First-principles data

crystal	symmetry	system	method	remark	specific surface energy [J m⁻²]
Y₃PdAg₂(112̄0) slab	P3̄m1	thickness t = 10.0 Å	HSE06	doubtful: it includes the strain energy of another functional's geometry	1.01
BaTlSb(101̄0) slab	P6₃mc	thickness t = 12.6 Å	vdW-DF3-opt2	doubtful: it includes the strain energy of another functional's geometry	0.76
La2Ni4P3	I-4m2	(100) surface, 3.9 Å film	r²SCAN+rVV10	-	1.73
SrCaAg2As2	P-3m1	(11-20) surface, 11.1 Å film	PBEsol	-	0.84
Hg5SeTe4	I-4	(100) surface, 20.3 Å film	PBEsol	-	0.28
AuAsO₄(100) slab	I4̄	thickness t = 6.0 Å	HSEsol+SOC	doubtful: it includes the strain energy of another functional's geometry	0.46
RbAuSeS₂(001) slab	C2/c	thickness t = 13.7 Å	MS0	doubtful: it includes the strain energy of another functional's geometry	0.09
CsNa₂F₃(010) slab	Immm	thickness t = 9.1 Å	WC	doubtful: it includes the strain energy of another functional's geometry	0.26
Zr₂IrP(001) slab	P2₁/m	thickness t = 21.2 Å	r²SCAN	-	1.87
AgHgSI(010) slab	P2₁2₁2₁	thickness t = 11.3 Å	r²SCAN	-	0.13
Ca₂Au₂Al(100) slab	C2/c	thickness t = 14.8 Å	HSE06	doubtful: it includes the strain energy of another functional's geometry	0.63
Pb2CdSeTe2	P3m1	(11-20) surface, 6.6 Å film	WC	doubtful: it includes the strain energy of another functional's geometry	0.43
MgZn₃S₃Se(112̄0) slab	P3m1	thickness t = 9.7 Å	PET-MAD-S 1.6+D3(BJ) (machine-learned potential)	-	0.65
CoPt3Ni2	C2/m	(100) surface, 19.4 Å film	r²SCAN+rVV10	-	2.05
FeRhCoGa	F-43m	(110) surface, 8.2 Å film	optPBE-vdW	doubtful: it includes the strain energy of another functional's geometry	1.87
Nb4CrN5	I4/m	(100) surface, 3.4 Å film	MACE-MPA-0 (machine-learned potential)	-	1.39